First-principles data

reaction 5 MoH2Cp2(g) + Si3H8(g) → Mo5Si3(s) + 10 CpH(g) + 4 H2(g) by rev-vdW-DF2 (remark: this method missed its lab check, putting depositions too far uphill) -> reaction energy (electronic) -2.77 eV, reaction free energy at 200 °C with each gas at 1 bar -8.19 eV, reaction free energy at 300 °C with each gas at 1 bar -9.36 eV, reaction free energy at 400 °C with each gas at 1 bar -10.50 eV
Al-terminated γ-TiAl(110) with one Al atom replaced by Pd at a depth of 5.5 Å, indices of the four-atom cell by r²SCAN+rVV10 on rescaled rev-vdW-DF2 geometries (remark: the same calculation in rev-vdW-DF2 missed its lab check on pure metals; the slab may have a lower magnetic state) -> Pd-for-Al substitution energy vs. solid palladium and aluminum -0.20 eV
first transition state in the aqueous oxidation of the Si-H bond of Si(GeH3)3-H (a cluster model of SiGe) by ClO⁻, 3 further explicit waters, etchant at 1 mol/L, multistep oxidation; at this point: Si-O forms by ωB97M-V/SMD//B3LYP-D4 -> Wiberg bond index (WBI) for the Si-H bond to the departing group 0.93, intrinsic atomic orbital (IAO) charge on the Si center 0.31 e, charge of the departing H atom in the intrinsic atomic orbital basis -0.12 e, Si-O WBO (bond being formed) 0.19
SiC (No. 216), Ni_Si substitutional defect in the Si core of a pure-edge Lomer dislocation, Burgers vector 1/2⟨110⟩, line along ⟨110⟩, glide plane (001), core structure: 5/7 ring, one defect per 12.3 Å of line by r²SCAN (remark: this method missed its lab check in Si; the crystal between the cell's cores is strongly sheared) -> binding energy to the dislocation (positive = attractive) for a mid-gap Fermi level, charge state 0 at the core and -1 in the bulk 1.09 eV, Eb to the dislocation (q = +1, Eb > 0 attractive) 1.43 eV, Eb to the dislocation (q = 0, Eb > 0 attractive) 1.09 eV, Eb to the dislocation (q = -1, Eb > 0 attractive) 0.84 eV
α-cristobalite SiO2(101) with 4.9 Q³ silanols/nm², C atom (in C5H7CuO2; bonded to H and 2 C) of the adsorbed product of the step O-H* + Cu(acac)2 → O-Cu(acac)* + Hacac, coverage 0.61 per nm² by PBEsol ΔSCF on r²SCAN+rVV10 geometries (remark: its lab check passed, but had no case like this; the product may have lower forms) -> C 1s core ionization energy (relative to the vacuum level of the surface with no adsorbate, calibrated using one experimental peak) 290.27 eV
one adsorbed Pt atom on an Pd(100) substrate by r²SCAN+rVV10 (remark: this method missed its lab check on barriers; the slab's magnetism may be an artefact) -> adatom migration barrier for hopping in the most favorable direction 1.130 eV, adatom–surface atom exchange barrier, Eex 0.787 eV
RuF5 adsorbed on the Ru/Si-terminated (110) facet of RuSi with CsCl-type structure at an I precoverage of 4.1 per nm², 0.97 nm² cell by rev-vdW-DF2 (remark: this method missed its lab check on clean surfaces; the surface itself rearranges; an adsorbed state may be short-lived; it may split as it lands) -> adsorption energy (negative values indicate binding) -3.01 eV, adsorption energy penalty vs. the clean surface (positive = weaker binding) 1.14 eV
Ge (Fd-3m) substitutionally doped with 1.4×10²¹ cm⁻³ O (3.12 at.%), periodic array of neutral dopants, at the undoped r2SCAN lattice, site symmetry mm2, no spin-orbit coupling, conduction band edge taken at L by HSE06 on r²SCAN geometries (remark: not checked against measurements; the host is distorted throughout the cell; another form is close in energy, and other methods may prefer it; its carriers are neither clearly free nor bound) -> ΔEC on doping, lowest sublevel of the split edge -0.488 eV, CB-edge spectral weight in the lowest split level 7 %, energy of the second-lowest split conduction-band-edge level in the doped crystal relative to the undoped edge -0.248 eV, unfolded spectral weight of the second-lowest component of the split conduction band minimum 21 %, energy shift due to doping of the third-lowest-lying level of the split conduction band bottom 0.135 eV, spectral weight of the third-lowest split conduction-band-edge level 24 %
reaction CoCp2* → Co(Cp)* + (Cp)* on Co/Si-terminated CoSi(100) precovered with 20.5 Co per nm², 1.56 nm² cell by r²SCAN+rVV10//rev-vdW-DF2 (remark: the same calculation in rev-vdW-DF2 missed its lab check on clean surfaces' barriers; the energy of spin polarization is rev-vdW-DF2's; it may split as it lands; the path may rise further; only an estimate, as no saddle converged; the slab's lower magnetic state isn't used; may be off by tenths of an eV, from the treatment of spin) -> activation energy (Ea) relative to the adsorbed reactant state 0.71 eV
rutile TiO2, magnesium replacing titanium, net spin 0 μB at charge 0 and 1 μB at charge -1, in a metastable form at charge -1 by HISS (remark: the same atoms are lower as another defect; one charge is never the lowest (negative U); depends on the cell's size; the host also self-traps holes; such values missed their lab check) -> vertical emission energy for radiative hole capture at charge state -1 2.12 eV
o-HfO2 (No. 29), scandium–titanium complex (Sc_Hf–Ti_Hf), charge 0, spin 1/2, about C1 symmetry, nucleus: Ti with 7 O at 1.98 to 2.28 Å, part of the defect, 2.03 Å from the atom with the most spin by DD-PBE0 on HSE06 geometries (remark: transition-metal guests' couplings missed their lab check; a lower, rearranged state exists; much of the isotropic part may be the PAW potential's error; the electron may be partly the host's own; the orbital term is left out, and may be large) -> ⁴⁷Ti isotropic hyperfine coupling constant 3.96 MHz
amorphous gallium-zinc oxide (1:1 Ga:Zn), Ga atom (bonded to 5 O; to 4 O without the defect; 2.78 Å from the defect) at interstitial H (charge +1; as a hydroxyl; nearest metals Zn at 2.2 Å, Zn at 2.5 Å, Ga at 2.7 Å, Zn at 2.7 Å and Ga at 2.8 Å) by HSE06 on r²SCAN geometries (remark: such values missed their lab check; a learned potential made the glass; includes a lasting rearrangement of the glass) -> quadrupole interaction constant C_Q of the ⁷¹Ga nucleus 11.3 MHz
a Ga vacancy near the interface of SiO2 on the polar faces of Al0.25Ga0.75N, 5.8 Å into the Al0.25Ga0.75N from interface 1, the metal face, (0001), of Al0.25Ga0.75N against SiO2, at a site bonded to 4 N by HSE (remark: one site in one model; a metastable level; the defect moves or rebonds away from this site; includes a wider rearrangement of the stack; not converged with the cell's size; an unsure charge correction; this method missed its lab check) -> energy of the +3/+2 transition level relative to the valence-band edge of Al0.25Ga0.75N 1.25 eV, thermodynamic transition level (+3/+2), energy below the conduction band edge of Al0.25Ga0.75N 2.47 eV, (+3/+2) charge transition level above the VBM of amorphous SiO2 2.14 eV, Ec − E(+3/+2), amorphous SiO2 5.33 eV
ZB InP, magnesium–hydrogen complex (Mg_In–H_i), charge 0 by r²SCAN -> QTAIM charge of a single P atom 2.4 Å away from the defect centre -0.08 e, P Bader charge (mean of 3 atoms, 2.8 Å from defect centre) -1.10 e, In Bader charge (mean of 3 atoms, 3.9 Å from defect centre) 0.82 e, In Bader charge (mean of 4 atoms, 4.2 Å from defect centre) 0.83 e, In Bader charge (mean of 3 atoms, 4.6 Å from defect centre) 0.81 e
As solute atom at the Σ3 (111) symmetric tilt grain boundary about [1-10] in fcc Cu, most stable site, one solute atom per 0.66 nm² by r²SCAN -> shortest As-Cu distance from the solute 2.56 angstrom, net Bader charge of the As solute -0.38 e, Voronoi atomic volume of segregated As 11.9 Å³
the aqueous oxidation of the Si-Ge bond of Si(OH)3-Ge(GeH3)3 (a cluster model of SiGe) by peracetic acid, 3 further explicit waters, etchant at 1 mol/L, multistep oxidation by ωB97M-V/SMD//B3LYP-D4 (remark: this method missed its lab check; in ωB97M-V/SMD it lies below a neighboring minimum, so is no barrier from that side) -> Gibbs free energy of the second transition state (H transfer) relative to the separated reactants at 25 °C 55.4 kJ/mol
N on O's site near the interface of Al2O3 on GaN(0001), 1.8 Å into the amorphous Al2O3 from interface 2, the N face, (000-1), of GaN against Al2O3, at a site bonded to 3 Al by HSE (remark: one site in one model; the defect moves or rebonds away from this site; this method missed its lab check) -> energy of the 0/-1 transition level relative to the valence-band edge of GaN 1.13 eV, thermodynamic transition level (0/-1), energy below the conduction band edge of GaN 2.08 eV, (0/-1) charge transition level above the VBM of amorphous Al2O3 2.39 eV, Ec − E(0/-1), amorphous Al2O3 3.05 eV
amorphous In2O3 with one added Ni atom, charge +3, Fermi level at mid-gap, mean over cells' lowest sites by r²SCAN (remark: not checked against measurements; a learned potential made the glass) -> solution energy relative to bulk Ni -1.96 eV, solution energy with a gas-phase Ni atom as reference -6.56 eV
TiSi (Pnma), dissolved Fe, rich limits set by the pure elements or spontaneous vacancies, ignoring other compounds by optB86b-vdW on r²SCAN geometries (remark: the same calculation in r2SCAN missed its lab check) -> Ti-rich equilibrium activation enthalpy of diffusion via V_Ti, with its most stable site as the zero of energy 8.29 eV, activation energy for Ti-vacancy-mediated diffusion at equilibrium under Si-rich conditions, referenced to the most stable site 4.51 eV
H-terminated Ge(111) (one H per surface Ge atom), etch step (*Ge)GeHCl2 + HCl(g) → *GeH + GeHCl3(g) (HCl breaking the last Ge-Ge back bond), 1.25 nm² cell by r²SCAN+rVV10 (remark: this method missed its lab check on barriers; a lower path may exist) -> E_act (adsorbed reactants → TS) 1.88 eV, energy of the transition state with respect to the infinitely separated reactants 1.64 eV, reverse activation energy relative to the adsorbed products 1.79 eV
Si vacancy near the interface of a HfO2/SiO2 bilayer on Si0.5Ge0.5(001) strained to match Si, 7.4 Å into the Si0.5Ge0.5 from interface 1, the upper (001) face of Si0.5Ge0.5 against SiO2, at a site bonded to 4 Si by HSE (remark: one site in one model; the defect moves or rebonds away from this site; its rebonding leaves an atom further out short of a bond) -> net magnetic moment (spin only) in charge state +1 1 μB, minimum Si–Si distance across the vacancy (q = +1) 2.35 angstrom, largest atomic Hirshfeld spin population, on Ge, charge state +1 0.38 μB
H-terminated Si(100)-(2×1) (one H per dimer atom), etch step (*Si)2(*SiH)Si• + CH2F2(g) → (*Si)2(*SiH)SiF + CH2F(g) (the dangling bond taking F from CH2F2), 1.18 nm² cell by HSE06-D3(BJ)//r²SCAN+rVV10 (remark: its k-points omit Γ, so the gap may be too wide) -> calculated E_gap (thin slab, incl. surface states, before reaction) 1.47 eV, energy of the highest occupied state of the initial slab, referenced to vacuum -5.29 eV, energy of the lowest unoccupied state of the initial slab, referenced to vacuum -3.82 eV, calculated HOMO–LUMO gap of the thin slab at the transition state, including surface states 0.85 eV, calculated band gap Eg of the thin slab after reaction (surface states included, any gas-phase product removed) 2.09 eV, vacuum-referenced energy of the slab's highest occupied state after reaction and desorption of any volatile product -5.70 eV
wurtzite AlN (P63mc), Na on Al's site, charge 0, spin 1, about Cs symmetry, nucleus: N with 3 Al at 1.82 to 1.84 Å and 1 Na at 2.20 Å, 3.55 Å from the atom with the most spin by r²SCAN on HSE06 geometries -> ¹⁴N nuclear quadrupole coupling constant -0.29 MHz, ∫(ρ↑ − ρ↓) dV over the atom's Voronoi cell 0.096 electrons
Al,Gd-codoped polar orthorhombic (Pca2_1) HfO2 with Al on 6.25% and Gd on 6.25% of the cation sites and compensating vacancies on 3.12% of the O sites, stress-free, one quasi-random Hf28Al2Gd2O62 cell by r²SCAN+rVV10 (remark: the polar phase is strongly distorted) -> volume per cation site 33.22 Å³, average polar anion displacement relative to the fluorite structure 0.148 angstrom
Ge(001) with an overlayer of GeO2, Ge atom (bonded to 2 O at 1.76 to 1.98 Å and 2 Ge at 2.42 to 2.45 Å; 2.4 Å from the defect's centre; 1.0 Å into the Ge from the interface) at interstitial H (charge +1; 1.0 Å into the amorphous GeO2 from the interface) in a stack by HSE06 ΔSCF (remark: atoms' shifts narrowly missed their lab check; one small model of the interface) -> germanium 2p core-electron binding energy relative to its average inside the Ge with the defect absent 1.58 eV
amorphous oxide with a metal composition of In:Ga:Zn = 1:2:1, O atom (bonded to 2 Ga and 1 Zn; 2.84 Å from the defect) at an O vacancy (charge 0; the missing O was bonded to 1 In, 1 Ga and 1 Zn; nearest metals Ga at 1.7 Å, In at 1.8 Å, Zn at 1.9 Å, Ga at 3.7 Å and In at 4.0 Å) by r²SCAN (remark: such values missed their lab check; a learned potential made the glass) -> ¹⁷O quadrupole coupling C_Q (eQV_zz/h) -6.26 MHz, asymmetry parameter η of the electric field gradient tensor 0.68
monoclinic Ga2O3, iridium replacing gallium, octahedral Ga site, neutral, 1e20 defects/cm³ by HSE06 (partly with r²SCAN force constants) + T-matrix and Boltzmann transport (remark: the same calculation in r2SCAN missed its lab check; the longest shear waves are probably too slow) -> average rate of phonon scattering by defects at 1 THz 0.36 ns⁻¹
clean amorphous InGaZnO4 surface, etch step (*Br)(*OH)GaBr2 → the surface without it + GaBr3(g) (GaBr3 leaving; once the site has reacted with 3 HBr), at the Ga that starts bonded to O at 1.93, Br at 2.28, Br at 2.28 and Br at 2.39 Å, whose 1.93 Å bond breaks, 1.16 nm² cell by rev-vdW-DF2//r²SCAN+rVV10 (remark: not checked against measurements; it's only for a move to another site; one patch of a glass that a learned potential made; the saddle may be that of another motion) -> Ea 1.38 eV, reverse activation energy relative to the adsorbed products 1.30 eV, overall energy barrier (largest increase from any state to a subsequent one, including desorption) 1.97 eV
amorphous gallium-zinc oxide (1:2 Ga:Zn), O atom (bonded to 4 Zn; 3.63 Å from the defect) at an O vacancy holding two H (charge +2; as one H on metal and a hydroxyl; the missing O was bonded to 4 Zn; nearest metals Zn at 1.8 Å, Zn at 1.9 Å, Zn at 2.1 Å, Zn at 2.4 Å and Zn at 3.4 Å) by r²SCAN (remark: not checked against measurements; a learned potential made the glass; without the cell's charged background, about 0.2 eV higher per unit of positive charge; with the core hole its sign may differ) -> initial-state ΔBE(O 1s) vs. the O mean in the defect-free film 0.64 eV, initial-state O 1s core-level shift (CLS) from the same atom's binding energy in the pristine structure 0.12 eV
amorphous indium-gallium oxide (1:5 In:Ga), O atom (neighbours Ga at 1.82 Å (which has 5 O), Ga at 2.07 Å (6 O), In at 2.08 Å (5 O)), defect-free, quenched sample 1, 1 eV broadening, energy scale calibrated to ZnO's measured peak by LAK with a full core hole on r²SCAN geometries (remark: not checked against measurements; a learned potential made the glass) -> cross section at the 1st of 2 maxima in the O K-edge NEXAFS spectrum 0.78 Mb, X-ray absorption cross-section σ at the 2nd of 2 O K-edge peaks 1.12 Mb
one N2 molecule on free-standing monolayer h-BN with a triangular 16-atom hole (ten B and six N) whose 12 rim atoms are replaced by O, the relaxed defect's two sides differ, and one is called the upper, in its physisorption well on the way in from above by HSE06-D3(BJ) on r²SCAN+rVV10 geometries -> calculated occupied–unoccupied gap at the Brillouin-zone centre (112-atom periodic sheet) 6.05 eV
Al(dmap) adsorbed on Al/Cu-terminated η2-CuAl(001) (axes b < c < a), dmap: 1-dimethylamino-2-propoxide by rev-vdW-DF2 -> Δφ on adsorption at 1.23 nm² per adsorbate -1.58 eV, highest harmonic wavenumber of the adsorbate 3043 1/cm